amorphous InGaZnO4, O atom (bonded to 1 In, 1 Ga and 1 Zn; 2.91 Å from the defect) at interstitial H (charge -1; as H on metal; nearest metals Zn at 1.7 Å, In at 1.9 Å, Zn at 2.6 Å, Zn at 3.4 Å and Ga at 3.4 Å) | HSE06 on r2SCAN geometries (remark: such values missed their lab check; a learned potential made the glass; usually not the lowest form at this charge) | oxygen-17 quadrupolar coupling C_Q: 4.26 MHz